First-principles data

Si vacancy with added 2 H near the interface of pseudomorphic Si0.75Ge0.25 on Si(001), Si0.75Ge0.25 side of interface 1, d = 3.4 Å by HSE06 (remark: one site in one model; a nearby site is lower; a lower state of another sort isn't counted; not checked against measurements) => binding energy (positive if bound) relative to 2 separate atoms of interstitial H 8.3 Å into the Si0.75Ge0.25 (Fermi level at the VBM of Si0.75Ge0.25) 3.66 eV